PBEsol+U gives a substitutional In impurity at the Cd site (next to 3 S and 1 Te) in Cd2Zn4S3Te3 (P3m1, No. 156) (1 in every 8 substituted) (remark: doubtful: the moment doesn't fit the electron count, so bands are partly filled on this k-mesh) a net spin moment of the cell of 0.548 μB and a largest spin moment on one atom of 0.100 μB.
r²SCAN predicts that a substitutional Fe impurity at the vanadium site in VPO4F (C2/c, No. 15) (1 in every 4 substituted) has a net spin moment of the cell of 7 μB and a largest spin moment on one atom of 4.195 μB.
r2SCAN+D3(BJ) predicts that a substitutional Ru impurity at the Nb site in 2H-niobium diselenide (1 in every 8 substituted) (remark: doubtful: a missing or small moment may come from starting with too little spin, or none) has a net spin moment of the cell of 0.004 μB and a largest spin moment on one atom of 0.002 μB.
r²SCAN predicts that a substitutional Pb impurity at the In site in TlCu2InCl6 (R-3, No. 148) (1 in every 4 substituted) has a net spin moment of the cell of 1 μB and a largest spin moment on one atom of 0.112 μB.
LDA predicts that a neutral vacant As site (site 1 of 3) in GaAl5PAs5 (R3, No. 146) (supercell of 24 atoms) (remark: doubtful) has a net spin moment of the cell of 0.000 μB and a largest spin moment on one atom of 0.000 μB.
r²SCAN predicts that a substitutional Au impurity at the Ni site in BaH2Ni3V2O10 (R-3m, No. 166) (1 in every 6 substituted) (remark: not the ground state) has a net spin moment of the cell of 11 μB and a largest spin moment on one atom of 1.671 μB.
r2SCAN+D3(BJ) gives a substitutional S impurity at the I site in Cs5Br3I2 (C2/m, No. 12) (1 in every 6 substituted) a net spin moment of the cell of 1 μB and a largest spin moment on one atom of 0.918 μB.
MS1 gives a substitutional vanadium impurity at the Sn site in ilmenite cadmium metastannate (1 in every 8 substituted) a net spin moment of the cell of 0.999 μB and a largest spin moment on one atom of 0.977 μB.
PBEsol+SOC gives a substitutional La impurity at the vanadium site in scheelite-type yttrium orthovanadate (1 in every 4 substituted) a net spin moment of the cell of 1.999 μB, a largest spin moment on one atom of 0.431 μB and a largest orbital moment on one atom, in size of 0.003 μB.
r2SCAN+D3(BJ) gives a neutral vacant Y site (site 1 of 2) in Y2H2BrI3 (P3m1, No. 156) (supercell of 32 atoms) (remark: doubtful: the moment doesn't fit the electron count, so bands are partly filled on this k-mesh) a net spin moment of the cell of 2.554 μB and a largest spin moment on one atom of 0.190 μB.
PBEsol predicts that a neutral vacant O site (next to 6 Mg) in Mg3VO4 (Pm-3m, No. 221) (supercell of 32 atoms) has a net spin moment of the cell of 0.000 μB and a largest spin moment on one atom of 2.397 μB.
mBEEF gives a substitutional O impurity at the N site (site 5 of 8) in Hf3Zr2V3N8 (R3m, No. 160) (with 4.17% oxygen) (remark: doubtful) a net spin moment of the cell of 14.14 μB.
r²SCAN gives a substitutional Mg impurity at the Si site in copper metasilicate (Pmma, No. 51) (1 in every 8 substituted) (remark: not the ground state) a net spin moment of the cell of 6 μB and a largest spin moment on one atom of 0.702 μB.
mTASK predicts that a substitutional Bi impurity at the Cd site in CdCrF6 (R-3, No. 148) (1 in every 4 substituted) has a net spin moment of the cell of 9 μB and a largest spin moment on one atom of 2.501 μB.
r2SCAN+rVV10 gives a substitutional Bi impurity at the Mo site in CrMoF6 (R-3, No. 148) (1 in every 4 substituted) a net spin moment of the cell of 21 μB and a largest spin moment on one atom of 2.606 μB.
SOGGA11 gives a substitutional vanadium impurity at the Sn site in magnesium tin nitride (Pna21, No. 33) (1 in every 8 substituted) a net spin moment of the cell of 0.925 μB and a largest spin moment on one atom of 0.668 μB.